Simulation summary

## MoSeTe (space group P$\bar{3}$m1)
rev-vdW-DF2 results
cell length a: 3.418 Å
density: 7.325 g/cm^3
mean nearest-neighbour (NN) spacing: 2.610 Å
mean layer spacing: 6.777 Å

## FePtSi2 (space group P21)
PBE results
cell length a: 4.620 Å
unit-cell edge length b: 4.687 Å
c: 4.721 Å
density: 9.982 g/cm^3
mean nearest-neighbour (NN) spacing: 2.430 Å
lattice parameter β (conventional cell): 91.89 °

## scheelite-type sodium perrhenate
r2SCAN results
cell length a: 5.335 Å
c: 11.58 Å
density: 5.506 g/cm^3
mean nearest-neighbour (NN) spacing: 1.870 Å
smallest interatomic separation: 1.745 Å
experiment: a = 5.37, c = 11.74 Å (H0_4 type), density = 5.39 g/cm³

## tetragonal zirconia, Ti substituting for Zr (TiZr), 1 in 8
LDA results
cell length a: 3.557 Å
c: 5.030 Å
average distance from the dopant site to its 8 nearest neighbors: 2.175 Å
relative change in mean atomic volume: -1.405 %

## hcp Cu (space group P63/mmc)
PBE results
cell length a: 2.565 Å
c: 4.243 Å

## ZnGaAlO4 (space group Imma)
r2SCAN results
cell length a: 5.760 Å
unit-cell edge length b: 5.835 Å
c: 8.220 Å

## RuNbO$_{4}$ (space group F222)
PBEsol results
cell length a: 5.612 Å
unit-cell edge length b: 5.611 Å
c: 8.948 Å
density: 6.081 g/cm^3
mean nearest-neighbour (NN) spacing: 1.992 Å
average distance between Ru and its 6 nearest neighbours: 2.028 Å

## In$_{3}$GaTe$_{2}$Se$_{2}$ (space group P3m1)
PBE+D3(BJ) results
cell length a: 4.113 Å
c: 16.95 Å